At the r²SCAN level, In3As2Sb in I-4m2 shows a lattice parameter a of 4.433 Å, a cell parameter along the c axis of 18.74 Å, a mass density of 5.556 g/cm3, a mean nearest-neighbour distance of 2.691 Å and a minimum nearest-neighbour distance of 2.668 Å.